DFT results

Within HSE06 on r2SCAN geometries, P63mc ZnO containing 1.2×10²¹ cm⁻³ of Ce_Zn substitutional defects (2.78% of Zn sites) (neutral-dopant supercell, cell held at the pristine r2SCAN lattice, mirror-only site symmetry, spin-orbit coupling omitted) (remark: not checked against measurements; another form is close in energy, and other methods may prefer it) is found to have a band velocity at E$_{F}$ normalised to the undoped value after correction for band folding by the dopant array of 1.01, a retained spectral weight (unfolded band, Fermi surface) of 93 %, a projection of the band onto Ce atoms at the Fermi surface of 2.5 % and a percentage contribution of the replaced atom to the undoped band at the Fermi level of 1.3 %.
MgZnO$_{2}$ (Pmc21) with Ga replacing 6.25% of the Mg atoms, i.e. 1.3×10²¹ Ga atoms per cm³ (ordered alloy, neutral dopants in a periodic supercell, undoped r2SCAN lattice parameters, without SOC) was studied in HSE06 on r2SCAN geometries (remark: not checked against measurements), where its band velocity at E$_{F}$ normalised to the undoped value after correction for band folding by the dopant array equals 1.02, its retained spectral weight (unfolded band, Fermi surface) equals 95 %, its projection of the band onto Ga atoms at the Fermi surface equals 4.5 % and its percentage contribution of the replaced atom to the undoped band at the Fermi level equals 0.6 %.
tantalum-doped GeO$_{2}$ in the rutile (P42/mnm) structure (Ta on 4.17% of Ge sites, 1.5×10²¹ Ta atoms per cm³) (neutral dopants in a periodic supercell, undoped r2SCAN lattice parameters, without SOC) was studied in TASK on r2SCAN geometries (remark: not checked against measurements), where its conduction band velocity normalized to the undoped band's at the level one electron per dopant would reach (corrected for the dopant array's band folding) equals 0.94, its Bloch character of the unfolded conduction band at the filling level for one electron per dopant atom equals 94 %, its proportion of conduction-band wavefunction weight on Ta sites at E$_{F}$ assuming one electron per dopant equals 1.0 % and its percentage contribution of the replaced atom to the undoped conduction band, at the level it would fill to if each dopant gave one electron equals 2.4 %.
Ge-substituted R3m InGaZnO$_{4}$ (Zn-site fraction 4%, dopant density 4.9×10²⁰ cm⁻³) (crystal with separate Ga and Zn layers, neutral dopants in a periodic supercell, undoped r2SCAN lattice parameters, without SOC) was studied in TASK on r2SCAN geometries (remark: not checked against measurements), where its band velocity at E$_{F}$ normalised to the undoped value after correction for band folding by the dopant array equals 1.07, its retained spectral weight (unfolded band, Fermi surface) equals 95 %, its projection of the band onto Ge atoms at the Fermi surface equals 1.1 % and its percentage contribution of the replaced atom to the undoped band at the Fermi level equals 0.3 %.
4H-SiC (P63mc) with Bi on 1.56% of the C sites (7.6×10²⁰ cm⁻³) (periodic array of neutral dopants, site beside 4 Si (hexagonal), at the undoped r2SCAN lattice, site symmetry 3m, no spin-orbit coupling) was studied in HSE06 on r2SCAN geometries (remark: not checked against measurements; another form is close in energy, and other methods may prefer it), where its band velocity at E$_{F}$ normalised to the undoped value after correction for band folding by the dopant array equals 0.95, its retained spectral weight (unfolded band, Fermi surface) equals 92 %, its projection of the band onto Bi atoms at the Fermi surface equals 2.7 % and its percentage contribution of the replaced atom to the undoped band at the Fermi level equals 0.3 %.
P63mc ZnO containing 2.6×10²¹ cm⁻³ of Mn_Zn substitutional defects (6.25% of Zn sites) (neutral dopants in a periodic supercell, undoped r2SCAN lattice parameters, without SOC) was studied in r²SCAN (remark: not checked against measurements), where its conduction band velocity normalized to the undoped band's at the level one electron per dopant would reach (corrected for the dopant array's band folding) equals 1, its Bloch character of the unfolded conduction band at the filling level for one electron per dopant atom equals 98 %, its proportion of conduction-band wavefunction weight on Mn sites at E$_{F}$ assuming one electron per dopant equals 2.0 % and its percentage contribution of the replaced atom to the undoped conduction band, at the level it would fill to if each dopant gave one electron equals 2.6 %.
Within LAK on r2SCAN geometries, beryllium-doped germanium (Fd-3m) with a substitutional dopant concentration of 3.4×10²⁰ cm⁻³ (0.781 at.%) (periodically doped with neutral impurities, r2SCAN cell parameters from before doping, excluding SOC, CB edge read at the L point) (remark: not checked against measurements) is found to have a band velocity at E$_{F}$ normalised to the undoped value after correction for band folding by the dopant array of 0.99, a retained spectral weight (unfolded band, Fermi surface) of 86 %, a projection of the band onto Be atoms at the Fermi surface of 2.2 % and a percentage contribution of the replaced atom to the undoped band at the Fermi level of 0.8 %.
Within LAK on r2SCAN geometries, ZnO (space group P63mc) with 1.39% I occupancy of the O sites (5.9×10²⁰ I atoms per cm³) (neutral dopants in a periodic supercell, undoped r2SCAN lattice parameters, without SOC) (remark: not checked against measurements) is found to have a band velocity at E$_{F}$ normalised to the undoped value after correction for band folding by the dopant array of 1, a retained spectral weight (unfolded band, Fermi surface) of 97 %, a projection of the band onto I atoms at the Fermi surface of 0.8 % and a percentage contribution of the replaced atom to the undoped band at the Fermi level of 0.7 %.
Within r²SCAN, heavily doped CdTe (F-43m) with 1.56% substitution of Te by Cl ([Cl] = 2.3×10²⁰ cm⁻³) (neutral dopants in a periodic supercell, lattice constants fixed at the undoped r2SCAN+rVV10 values, without SOC) (remark: not checked against measurements) is found to have a band velocity at E$_{F}$ normalised to the undoped value after correction for band folding by the dopant array of 0.94, a retained spectral weight (unfolded band, Fermi surface) of 78 %, a projection of the band onto Cl atoms at the Fermi surface of 2.1 % and a percentage contribution of the replaced atom to the undoped band at the Fermi level of 0.9 %.
molybdenum-doped GeO$_{2}$ in the rutile (P42/mnm) structure (Mo on 4.17% of Ge sites, 1.5×10²¹ Mo atoms per cm³) (neutral dopants in a periodic supercell, undoped r2SCAN lattice parameters, without SOC) was studied in LAK on r2SCAN geometries (remark: not checked against measurements), where its conduction band velocity normalized to the undoped band's at the level one electron per dopant would reach (corrected for the dopant array's band folding) equals 0.90, its Bloch character of the unfolded conduction band at the filling level for one electron per dopant atom equals 84 %, its proportion of conduction-band wavefunction weight on Mo sites at E$_{F}$ assuming one electron per dopant equals 5.8 % and its percentage contribution of the replaced atom to the undoped conduction band, at the level it would fill to if each dopant gave one electron equals 2.4 %.
Within r²SCAN, heavily doped InAs (F-43m) with 3.12% substitution of As by P ([P] = 5.6×10²⁰ cm⁻³) (neutral dopants in a periodic supercell, lattice constants fixed at the undoped r2SCAN+rVV10 values, without SOC) (remark: not checked against measurements) is found to have a conduction band velocity normalized to the undoped band's at the level one electron per dopant would reach (corrected for the dopant array's band folding) of 0.99, a Bloch character of the unfolded conduction band at the filling level for one electron per dopant atom of 100 %, a proportion of conduction-band wavefunction weight on P sites at E$_{F}$ assuming one electron per dopant of 1.3 % and a percentage contribution of the replaced atom to the undoped conduction band, at the level it would fill to if each dopant gave one electron of 1.1 %.
Within TASK on r2SCAN geometries, β-Ga2O3 (C2/m) with Y on 8.33% of the Ga sites (3.2×10²¹ cm⁻³) (periodic array of neutral dopants, site beside 6 O, at the undoped r2SCAN lattice, no spin-orbit coupling) (remark: not checked against measurements) is found to have a conduction band velocity normalized to the undoped band's at the level one electron per dopant would reach (corrected for the dopant array's band folding) of 0.99, a Bloch character of the unfolded conduction band at the filling level for one electron per dopant atom of 87 %, a proportion of conduction-band wavefunction weight on Y sites at E$_{F}$ assuming one electron per dopant of 1.9 % and a percentage contribution of the replaced atom to the undoped conduction band, at the level it would fill to if each dopant gave one electron of 4.1 %.
heavily doped ZnSe (F-43m) with 3.12% substitution of Zn by Li ([Li] = 6.9×10²⁰ cm⁻³) (neutral dopants in a periodic supercell, undoped r2SCAN lattice parameters, without SOC) was studied in TASK on r2SCAN geometries (remark: not checked against measurements), where its band velocity at E$_{F}$ normalised to the undoped value after correction for band folding by the dopant array equals 0.96, its retained spectral weight (unfolded band, Fermi surface) equals 96 %, its projection of the band onto Li atoms at the Fermi surface equals 0.4 % and its percentage contribution of the replaced atom to the undoped band at the Fermi level equals 0.7 %.
Within TASK on r2SCAN geometries, P63mc GaN containing 2.7×10²¹ cm⁻³ of In_Ga substitutional defects (6.25% of Ga sites) (neutral dopants in a periodic supercell, undoped r2SCAN lattice parameters, without SOC) (remark: not checked against measurements) is found to have a conduction band velocity normalized to the undoped band's at the level one electron per dopant would reach (corrected for the dopant array's band folding) of 0.98, a Bloch character of the unfolded conduction band at the filling level for one electron per dopant atom of 96 %, a proportion of conduction-band wavefunction weight on In sites at E$_{F}$ assuming one electron per dopant of 5.4 % and a percentage contribution of the replaced atom to the undoped conduction band, at the level it would fill to if each dopant gave one electron of 2.3 %.
beryllium-doped silicon (Fd-3m) with a substitutional dopant concentration of 3.9×10²⁰ cm⁻³ (0.781 at.%) (neutral dopants in a periodic supercell, undoped r2SCAN lattice parameters, without SOC) was studied in r²SCAN (remark: not checked against measurements; the mass is rough, as the band is strongly mixed), where its band velocity at E$_{F}$ normalised to the undoped value after correction for band folding by the dopant array equals 0.93.
Within TASK on r2SCAN geometries, heavily doped InSb (F-43m) with 3.12% substitution of In by Ca ([Ca] = 4.5×10²⁰ cm⁻³) (neutral dopants in a periodic supercell, lattice constants fixed at the undoped r2SCAN+rVV10 values, without SOC) (remark: not checked against measurements) is found to have a band velocity at E$_{F}$ normalised to the undoped value after correction for band folding by the dopant array of 0.87, a retained spectral weight (unfolded band, Fermi surface) of 91 %, a projection of the band onto Ca atoms at the Fermi surface of 1.5 % and a percentage contribution of the replaced atom to the undoped band at the Fermi level of 0.6 %.
heavily doped InSb (F-43m) with 1.56% substitution of Sb by Ge ([Ge] = 2.3×10²⁰ cm⁻³) (neutral dopants in a periodic supercell, lattice constants fixed at the undoped r2SCAN+rVV10 values, without SOC) was studied in LAK on r2SCAN geometries (remark: not checked against measurements), where its band velocity at E$_{F}$ normalised to the undoped value after correction for band folding by the dopant array equals 0.99, its retained spectral weight (unfolded band, Fermi surface) equals 98 %, its projection of the band onto Ge atoms at the Fermi surface equals 1.7 % and its percentage contribution of the replaced atom to the undoped band at the Fermi level equals 1.2 %.
heavily doped BP (F-43m) with 1.56% substitution of B by Sn ([Sn] = 6.7×10²⁰ cm⁻³) (neutral dopants in a periodic supercell, undoped r2SCAN lattice parameters, without SOC) was studied in r²SCAN (remark: not checked against measurements), where its band velocity at E$_{F}$ normalised to the undoped value after correction for band folding by the dopant array equals 0.99, its retained spectral weight (unfolded band, Fermi surface) equals 88 %, its projection of the band onto Sn atoms at the Fermi surface equals 4.0 % and its percentage contribution of the replaced atom to the undoped band at the Fermi level equals 0.6 %.
Within HSE06 on r2SCAN geometries, P63mc GaN containing 2.7×10²¹ cm⁻³ of Al_Ga substitutional defects (6.25% of Ga sites) (neutral dopants in a periodic supercell, undoped r2SCAN lattice parameters, without SOC) (remark: not checked against measurements) is found to have a conduction band velocity normalized to the undoped band's at the level one electron per dopant would reach (corrected for the dopant array's band folding) of 1, a Bloch character of the unfolded conduction band at the filling level for one electron per dopant atom of 99 %, a proportion of conduction-band wavefunction weight on Al sites at E$_{F}$ assuming one electron per dopant of 0.8 % and a percentage contribution of the replaced atom to the undoped conduction band, at the level it would fill to if each dopant gave one electron of 2.1 %.
Within r²SCAN, P63mc ZnO containing 1.2×10²¹ cm⁻³ of As_Zn substitutional defects (2.78% of Zn sites) (neutral-dopant supercell, cell held at the pristine r2SCAN lattice, mirror-only site symmetry, spin-orbit coupling omitted) (remark: not checked against measurements; another form is close in energy, and other methods may prefer it) is found to have a band velocity at E$_{F}$ normalised to the undoped value after correction for band folding by the dopant array of 0.92, a retained spectral weight (unfolded band, Fermi surface) of 90 %, a projection of the band onto As atoms at the Fermi surface of 2.2 % and a percentage contribution of the replaced atom to the undoped band at the Fermi level of 1.2 %.
Within r²SCAN, ZnO (P63mc) with Bi on 2.78% of the Zn sites (1.2×10²¹ cm⁻³) (periodic array of neutral dopants, at the undoped r2SCAN lattice, no spin-orbit coupling) (remark: not checked against measurements) is found to have a band velocity at E$_{F}$ normalised to the undoped value after correction for band folding by the dopant array of 0.91, a retained spectral weight (unfolded band, Fermi surface) of 83 %, a projection of the band onto Bi atoms at the Fermi surface of 3.9 % and a percentage contribution of the replaced atom to the undoped band at the Fermi level of 1.2 %.
Within r²SCAN, wurtzite CdSe (P63mc) with Br on 2.78% of the Se sites (4.9×10²⁰ cm⁻³) (periodic array of neutral dopants, at the undoped r2SCAN+rVV10 lattice, no spin-orbit coupling) (remark: not checked against measurements) is found to have a band velocity at E$_{F}$ normalised to the undoped value after correction for band folding by the dopant array of 0.99, a retained spectral weight (unfolded band, Fermi surface) of 98 %, a projection of the band onto Br atoms at the Fermi surface of 1.3 % and a percentage contribution of the replaced atom to the undoped band at the Fermi level of 1.5 %.
MgZnO2 (Pmc21) with In on 3.12% of the Mg sites (6.6×10²⁰ cm⁻³) (ordered alloy, periodic array of neutral dopants, at the undoped r2SCAN lattice, no spin-orbit coupling) was studied in TASK on r2SCAN geometries (remark: not checked against measurements; the mass is rough, as the band is strongly mixed), where its band velocity at E$_{F}$ normalised to the undoped value after correction for band folding by the dopant array equals 0.89.
Within LAK on r2SCAN geometries, GaP (F-43m) with C on 6.25% of the P sites (1.5×10²¹ cm⁻³) (periodic array of neutral dopants, at the undoped r2SCAN lattice, no spin-orbit coupling) (remark: not checked against measurements) is found to have a band velocity at E$_{F}$ normalised to the undoped value after correction for band folding by the dopant array of 0.97, a retained spectral weight (unfolded band, Fermi surface) of 98 %, a projection of the band onto C atoms at the Fermi surface of 4.3 % and a percentage contribution of the replaced atom to the undoped band at the Fermi level of 4.5 %.